Simulation summary

Formula & Symmetry & Case & Method & Remark & Result \\
\hline
CaLa$_{2}$ThN$_{4}$ & I4/mmm & (100) face, 10.2 Å film & r2SCAN & - & computed minimum direct energy gap 1.350 eV \\
Mg2CdZnO4 & P3m1 & N substituting for O (next to 1 Cd and 3 Zn), 1 in 16 & PBEsol & - & computed largest eigenvalue gap in the neighborhood of the Fermi level 0.923 eV; computed highest occupied to lowest unoccupied eigenvalue gap 0.000 eV \\
Ba2AuO4 & I4/mmm & (001) surface, 6.4 Å film & PBEsol & - & density of states within about 0.2 eV of the Fermi energy 0.280 states/eV per atom \\
η-Ti$_{3}$Cu$_{3}$O & - & oxygen-site chlorine, 1 in 4 & PBEsol & - & density of states within about 0.4 eV of the Fermi energy 0.899 states/eV per atom \\
PbCo$_{2}$F$_{6}$ & P$\bar{3}$1m & neutral fluorine vacancy defect, 27-atom cell, from the pure elements & r2SCAN & - & defect formation enthalpy ΔH$_{f}$ 5.28 eV \\
ScInAlN$_{3}$ & P2/m & neutral nitrogen vacancy defect (next to 1 Al, 3 In and 2 Sc), 48-atom cell & HSE06 & - & computed largest eigenvalue gap in the neighborhood of the Fermi level 2.220 eV; computed highest occupied to lowest unoccupied eigenvalue gap 0.000 eV \\
LaPb & I4$_{1}$/amd & - & PBEsol & - & atomic volume 30.6 Å³ per atom \\
TlSnCl3 & R-3 & neutral Tl-on-Sn antisite, 30-atom cell & LDA & doubtful: the moment doesn't fit the electron count, so bands are partly filled on this k-mesh & computed largest eigenvalue gap in the neighborhood of the Fermi level 1.458 eV; computed highest occupied to lowest unoccupied eigenvalue gap 0.000 eV \\